{"compound": "Ga vacancy near the interface of Al2O3 on GaN(0001)", "system": "6.1 Å into the GaN from interface 1, the Ga face, (0001), of GaN against Al2O3, at a site bonded to 4 N", "method": "TASK", "remark": "one site in one model; a metastable level in HSE06; a broken-symmetry spin state; the same calculation in HSE06 missed its lab check", "transition level above valence band of GaN (+1/0) [eV]": 0.03}